First-principles data

r²SCAN run on Ti2Nb3C [C2, No. 5] finished: formation energy from the elements = -0.4 eV atom⁻¹